Calculated properties

Compound & System & Method & Remark & Result \\
\hline
Si diffusion in the Σ9 symmetric tilt grain boundary of fcc Rh with (114) boundary plane and [1-10] tilt axis & - & r²SCAN & this method missed its lab check & migration barrier of the pair of substitutional Si and a vacancy on Rh sites (along [1-10]) 1.06 eV; migration barrier of the pair of substitutional Si and a vacancy on Rh sites (along [22-1]) 1.23 eV; migration barrier of the Si interstitial or interstitialcy (along [1-10]) 0.46 eV; migration barrier of the Si interstitial or interstitialcy (along [22-1]) 1.94 eV \\
Si diffusion along the coincidence interface of Rh(111) with bcc Ta(110) & 6:5 lattice match, 19.5° rotation, strains of -0.4% and -2.4% in Ta & RPBE & the same calculation in r2SCAN missed its lab check; an idealized interface; metastable, as the host can rebuild around the defect; may depend on the cell's width & migration barrier of the pair of substitutional Si and a vacancy on Rh sites (along [-101]) 0.87 eV; migration barrier of the pair of substitutional Si and a vacancy on Rh sites (along [1-21]) 0.87 eV \\